Calculations on the (0001) surface of Pt2Si3 in P63/mmc (12.0 Å film) with PBE yield a N(E) within ~0.2 eV of EF of 0.298 states/eV per atom. With PBEsol, we obtain for Au4Pb2As2PSb in Cm a V/N of 25 Å^3/atom. With LDA, we obtain for LaBiScAlO6 in R3, no. 146 a V/N of 12 Å^3/atom. Calculations on the (11-20) face of L11 CoPt (9.3 Å thick) with SevenNet-0 (machine-learned potential) yield a specific surface energy of 2.0 J m-2. With revPBE+D3(BJ), we obtain for Cu3Ga in P63/mmc (remark: doubtful: it includes the strain energy of another functional's geometry) a formation enthalpy of -0.1 eV per atom. Calculations on Hf2SSe2Te in P3m1 with rev-vdW-DF2 (remark: doubtful) yield a N(E) within ~0.4 eV of EF of 0.158 states/eV per atom. With PBE, we obtain for Cd5HgS3TeSe2 in Pm, no. 6 an excess enthalpy over a mechanical mixture of Pm Cd5HgS3Te3 and Pm Cd5HgS3Se3 of 1.355 meV/atom. With PBEsol, we obtain for a slab cut parallel to the (010) plane of ordered Cs0.5Rb0.5 (thickness t ≈ 13 Å (ordered-cell indices), Ba substitution at the outermost Cs sites) a WF of 2.4 eV. With PBE, we obtain for Sb substituting for Sn in SnSiGe2 in P3m1 (11.1% Sb) a cell length a of 4.166 Å, a lattice constant c of 6.893 Å, a mean distance between the dopant and its 4 nearest neighbours of 2.652 Å and a relative change in volume per atom of 0.331 %. With PBE, we obtain for CdAl2HfO6 in P-3m1, no. 164 a second-order elastic constant C33 of 293.4 GPa and a second-order elastic constant C44 of 75.12 GPa. Calculations on Pb substituting for Pt (Pb(Pt)) in Fe6PtPd in P4/mmm, no. 123 (1 of 4 replaced) with r²SCAN (remark: doubtful: it includes the strain energy of another functional's geometry) yield a ΔE_sub of 2.5 eV. With PBEsol, we obtain for Co3Au in Pm-3m a formation enthalpy of 0.2 eV per atom.